Computed values

harmonic transition-state theory on optB88-vdW//rev-vdW-DF2 run on reaction Ru(CH2CHCH2)2(cod)* → Ru(CH2CHCH2)(cod)* + CH2CHCH2* on Ru(0001) precovered with 1.9 CH2CHCH2 per nm², 1.59 nm² cell, cod: 1,5-cyclooctadiene (remark: the same calculation in rev-vdW-DF2 missed its lab check on clean surfaces' barriers; the path may rise further; a lower path may have been missed; any barrier to entering the layer is left out; only an estimate, as no saddle converged; may be too fast, as any rise to the separated fragments isn't counted) finished: log10 of the reaction probability per collision from the gas (300 °C, if the layer doesn't block it) = 0.0
harmonic transition-state theory on r2SCAN+rVV10//rev-vdW-DF2 run on reaction Ir(hfac)(CO)2* → Ir(hfac)(CO)* + CO* on Ir(111) precovered with 5.6 NH per nm², 1.61 nm² cell, hfac: hexafluoroacetylacetonate (remark: the same calculation in rev-vdW-DF2 missed its lab check on clean surfaces' barriers; the layer has a lower arrangement that the search missed; the barrier may be too high, as the path starts above the reactants' lowest state; counts from the reactant's rearranged layer; the top may be too high, as its layer is in a higher form than the reactant's; the search may have missed a lower arrangement of the layer; may be too fast, as any rise to the separated fragments isn't counted) finished: log10 of the reaction probability per collision from the gas (300 °C, if the layer doesn't block it) = 0.0